Simulation summary

Calculations on a S dopant on a P site (S<sub>P</sub>) (site 2 of 2) in orthorhombic La<sub>4</sub>P<sub>3</sub>F (space group Cmmm, #65) (1 out of 12) with r²SCAN yield a density of states within about 0.4 eV of the Fermi level of 0.419 states/eV per atom.